First-principles data

compound	symmetry	method	remark	result
hexagonal K2MnF6	-	r2SCAN+U	-	Curie Weiss temperature -0.49 K
TaNb2Ge	I-4	r²SCAN	-	interband ε2 (0.5 eV) 87; interband ε2 (0.75 eV) 55; interband ε2 (1 eV) 49; interband ε2 (1.25 eV) 35; interband ε2 (1.5 eV) 32; interband ε2 (2 eV) 24
Sc4HfRh5	#123	r²SCAN	-	wavelength (dip in reflectance) 440 nm; reflectance (dip in reflectance) 29 %
Ni(H2PO2)2·6H2O	C2/c	r2SCAN+rVV10	-	field gradient Vzz (Ni) -0.77 ×10²¹ V/m²; field gradient's asymmetry (Ni) 0.54; quadrupole coupling size (Ni) 3.02 MHz; highest NQR line (Ni) 1.58 MHz; field gradient Vzz (P) -2.02 ×10²¹ V/m²; field gradient's asymmetry (P) 0.62
SrCuScSe3	Cmcm	r2SCAN shifted to the HSE06 gap	-	refractive index at 589 nm (along a) 3.03; refractive index at 589 nm (along b) 2.91; refractive index at 589 nm (along c) 3.10
Ba2RhPd3Sn4	#115	r²SCAN	-	colour CIELAB (L*) 81; colour CIELAB (a*) -2; colour CIELAB (b*) 16; colour CIELAB (C*) 17
Cs2NaSnSb2	Ibam	r2SCAN+rVV10	-	interband ε2 (3 eV) 11; interband ε2 (5 eV) 6.5
NiCu3	#123	r²SCAN	metallic, and in good metals electrons carry most of the heat	electronic thermal conductivity by Wiedemann Franz at 300 K 240 W/(m K); bulk over shear modulus 2.90; longitudinal sound speed 5.32 km/s; transverse sound speed 2.58 km/s; mean sound speed 2.90 km/s; Debye temperature 387 K; minimum lattice thermal conductivity 1.2 W/(m K)
C7H15N3O6	P1	HSE	-	computed least direct gap 6.34 eV; computed band gap with spin-orbit coupling 6.31 eV
K5CdF8	#82	r²SCAN	-	field gradient Vzz (Cd) 4.84 ×10²¹ V/m²; field gradient's asymmetry (Cd) 0.00
CsTiVBr6	C2	r2SCAN+U+rVV10	-	electron density of states mass 14 m_e; effective density of conduction states at 300 K 1.3e+21 per cm³; distance to the next conduction band of its spin 0.07 eV; hole density of states mass 25 m_e; effective density of valence states at 300 K 3.1e+21 per cm³; distance to the next valence band of its spin 0.00 eV
NaPuF5	#2	r²SCAN	-	effective density of valence states at 300 K 3.6e+20 per cm³; distance to the next valence band of its spin 0.22 eV; distance to the valence top of the other spin 2.05 eV
C13H11BrO2	P21	r2SCAN+rVV10	-	formation energy -0.13 eV per atom
La2Cu3	#63	r²SCAN	-	nearest neighbours (Cu–Cu) 2.48 Å; nearest neighbours (La–Cu) 3.02 Å
PtCu2Au	#123	r²SCAN	-	states at the Fermi level per eV per atom of its element (Pt 5d) 0.24; states at the Fermi level per eV per atom of its element (Cu 3d) 0.14; states at the Fermi level per eV per atom of its element (Au 5d) 0.070
C12H24Cl4CuN6O8S2	#2	r2SCAN+rVV10	-	mean Bader charge (Cl) -0.25 e
Ba2CaPdO6	#225	r²SCAN	-	mean spins with what they induce (Pd) 2 μB
LiLu2Ir	#225	r²SCAN	-	states at the Fermi level 0.44 per eV per atom
LaAuZn2Al	Imm2	r²SCAN	-	unscreened plasma energy of free electrons 4.85 eV; least unscreened plasma energy over polarisations 4.27 eV; lowest plasmon 12.38 eV; plasmonic quality −ε1/ε2 at 633 nm 0.33; sunlight absorbed by an opaque piece 37 %; daylight through a 10 nm film 28 %
HfZrTiNi3PdAs4	#6	r²SCAN	-	mean Bader basin volume (Hf) 13.5 Å³; mean Bader basin volume (Zr) 13.6 Å³; mean Bader basin volume (Ti) 10.3 Å³; mean Bader basin volume (Ni) 13.1 Å³; mean Bader basin volume (Pd) 16.9 Å³; mean Bader basin volume (As) 20.3 Å³
CaPtPb	#62	r²SCAN	-	elastic constant (C11) 76.2 GPa; elastic constant (C12) 53.8 GPa; elastic constant (C13) 60.1 GPa; elastic constant (C22) 123 GPa; elastic constant (C23) 78.5 GPa; elastic constant (C33) 117 GPa
ordered Mg0.5Cd0.5Te	#156	r2SCAN+rVV10	-	mean Bader basin volume (Mg) 7.4 Å³; mean Bader basin volume (Cd) 24.2 Å³; mean Bader basin volume (Te) 45.9 Å³
Mg6Sn2Ge	#71	r²SCAN	-	nearest neighbours (Mg–Ge) 2.78 Å; nearest neighbours (Mg–Sn) 2.90 Å
La5Cu2Ag5	#12	r²SCAN	-	reflectance (450 nm) 43 %; reflectance (550 nm) 55 %; reflectance (633 nm) 67 %; reflectance (650 nm) 68 %